iron tetraphosphide (C2/c, No. 15) by DFT-PBE -> electron band mass 0.90 m_e